Relaxed structures from a DFT study of CHCCHC adsorbed on Ir(100)

They can include metastable forms and reference structures, such as a clean host or a free molecule. Learned potentials proposed many of the starting structures, and made any amorphous part.

A slab (C4H2Ir80), relaxed in rev-vdW-DF2 with the first 48 atoms held:
86
Lattice="10.9144 0 0 0 10.9144 0 0 0 22.5" pbc="T T F"
Ir 0 0 6
Ir 2.729 0 6
Ir 5.457 0 6
Ir 8.186 0 6
Ir 0 2.729 6
Ir 2.729 2.729 6
Ir 5.457 2.729 6
Ir 8.186 2.729 6
Ir 0 5.457 6
Ir 2.729 5.457 6
Ir 5.457 5.457 6
Ir 8.186 5.457 6
Ir 0 8.186 6
Ir 2.729 8.186 6
Ir 5.457 8.186 6
Ir 8.186 8.186 6
Ir 1.364 1.364 7.929
Ir 4.093 1.364 7.929
Ir 6.822 1.364 7.929
Ir 9.55 1.364 7.929
Ir 1.364 4.093 7.929
Ir 4.093 4.093 7.929
Ir 6.822 4.093 7.929
Ir 9.55 4.093 7.929
Ir 1.364 6.822 7.929
Ir 4.093 6.822 7.929
Ir 6.822 6.822 7.929
Ir 9.55 6.822 7.929
Ir 1.364 9.55 7.929
Ir 4.093 9.55 7.929
Ir 6.822 9.55 7.929
Ir 9.55 9.55 7.929
Ir 0 0 9.859
Ir 2.729 0 9.859
Ir 5.457 0 9.859
Ir 8.186 0 9.859
Ir 0 2.729 9.859
Ir 2.729 2.729 9.859
Ir 5.457 2.729 9.859
Ir 8.186 2.729 9.859
Ir 0 5.457 9.859
Ir 2.729 5.457 9.859
Ir 5.457 5.457 9.859
Ir 8.186 5.457 9.859
Ir 0 8.186 9.859
Ir 2.729 8.186 9.859
Ir 5.457 8.186 9.859
Ir 8.186 8.186 9.859
Ir 1.356 1.357 11.824
Ir 4.085 1.36 11.816
Ir 6.807 1.379 11.798
Ir 9.547 1.369 11.818
Ir 1.369 4.071 11.817
Ir 4.094 4.096 11.819
Ir 6.821 4.096 11.819
Ir 9.55 4.089 11.832
Ir 1.385 6.797 11.793
Ir 4.105 6.819 11.82
Ir 6.834 6.828 11.833
Ir 9.555 6.81 11.801
Ir 9.551 9.549 11.795
Ir 1.365 9.566 11.822
Ir 4.087 9.555 11.824
Ir 6.815 9.565 11.808
Ir 2.713 0.001 13.647
Ir 5.452 0.016 13.639
Ir 0.005 2.703 13.649
Ir 2.725 2.721 13.638
Ir 5.454 2.731 13.637
Ir 8.172 2.731 13.638
Ir 2.727 5.446 13.638
Ir 5.466 5.454 13.643
Ir 2.738 8.174 13.626
Ir 5.448 8.193 13.634
Ir 8.156 0.055 13.729
Ir 10.908 5.433 13.704
Ir 8.212 5.475 13.723
Ir 0.095 8.111 13.65
Ir 8.127 8.208 13.739
Ir 10.87 10.825 13.781
C 9.418 9.991 14.89
C 9.692 7.587 15.098
C 9.595 6.142 15.202
C 9.068 8.773 15.632
H 9.562 5.635 16.177
H 8.411 8.812 16.508

A slab (C4H2Ir80), relaxed in rev-vdW-DF2 with the first 48 atoms held:
86
Lattice="10.9144 0 0 0 10.9144 0 0 0 22.5" pbc="T T F"
Ir 0 0 6
Ir 2.729 0 6
Ir 5.457 0 6
Ir 8.186 0 6
Ir 0 2.729 6
Ir 2.729 2.729 6
Ir 5.457 2.729 6
Ir 8.186 2.729 6
Ir 0 5.457 6
Ir 2.729 5.457 6
Ir 5.457 5.457 6
Ir 8.186 5.457 6
Ir 0 8.186 6
Ir 2.729 8.186 6
Ir 5.457 8.186 6
Ir 8.186 8.186 6
Ir 1.364 1.364 7.929
Ir 4.093 1.364 7.929
Ir 6.822 1.364 7.929
Ir 9.55 1.364 7.929
Ir 1.364 4.093 7.929
Ir 4.093 4.093 7.929
Ir 6.822 4.093 7.929
Ir 9.55 4.093 7.929
Ir 1.364 6.822 7.929
Ir 4.093 6.822 7.929
Ir 6.822 6.822 7.929
Ir 9.55 6.822 7.929
Ir 1.364 9.55 7.929
Ir 4.093 9.55 7.929
Ir 6.822 9.55 7.929
Ir 9.55 9.55 7.929
Ir 0 0 9.859
Ir 2.729 0 9.859
Ir 5.457 0 9.859
Ir 8.186 0 9.859
Ir 0 2.729 9.859
Ir 2.729 2.729 9.859
Ir 5.457 2.729 9.859
Ir 8.186 2.729 9.859
Ir 0 5.457 9.859
Ir 2.729 5.457 9.859
Ir 5.457 5.457 9.859
Ir 8.186 5.457 9.859
Ir 0 8.186 9.859
Ir 2.729 8.186 9.859
Ir 5.457 8.186 9.859
Ir 8.186 8.186 9.859
Ir 9.566 1.343 11.826
Ir 1.364 1.377 11.825
Ir 4.108 1.387 11.795
Ir 6.839 1.364 11.809
Ir 1.37 4.098 11.821
Ir 4.093 4.104 11.819
Ir 6.818 4.097 11.805
Ir 9.551 4.087 11.802
Ir 1.363 6.82 11.819
Ir 4.081 6.828 11.825
Ir 6.808 6.828 11.814
Ir 9.531 6.809 11.786
Ir 4.085 9.542 11.834
Ir 6.821 9.543 11.82
Ir 9.546 9.534 11.816
Ir 1.357 9.56 11.813
Ir 5.501 0.012 13.622
Ir 5.476 2.741 13.633
Ir 8.18 2.734 13.632
Ir 10.876 2.771 13.636
Ir 5.454 5.46 13.636
Ir 8.177 5.452 13.63
Ir 10.894 5.457 13.624
Ir 5.446 8.18 13.649
Ir 8.179 8.168 13.637
Ir 8.191 10.911 13.635
Ir 2.893 0.038 13.691
Ir 2.715 2.756 13.734
Ir 2.729 5.457 13.651
Ir 10.869 8.137 13.727
Ir 10.869 0.055 13.797
Ir 2.69 8.248 13.787
C 1.246 8.935 14.949
C 1.456 0.424 15.168
C 2.381 1.473 15.296
C 0.854 10.141 15.673
H 2.985 1.57 16.209
H 0.197 10.091 16.546
